Computed values

Compound & Case & Theory & Remark & Result \\
\hline
α-cristobalite SiO2(101) with 4.9 single silanols per nm² & etch step (*NH)2(*O)SiF + HF(g) → (*NH)2SiF2 + *OH (HF breaking the Si-O back bond; NH in place of two of the site's O neighbours), 1.63 nm² cell & r2SCAN+rVV10 & charges from the smooth valence density & overall Bader (AIM) charge on the atoms of gas-phase origin at the TS geometry -0.11 e; combined Bader charge of the atoms originally in the gas phase, with the products still adsorbed -0.17 e \\
unpassivated β-Si3N4 (10-10) surface & etch step Cl2(g) → Cl (on 1 N) + Cl (on 1 Si), with the surface's N-Si parted (Cl2 breaking its Cl-Cl bond), supercell cross-section 1.32 nm² & r2SCAN+rVV10 & charges from the smooth valence density & combined Bader charge of the atoms originally in the gas phase, with the products still adsorbed -0.68 e \\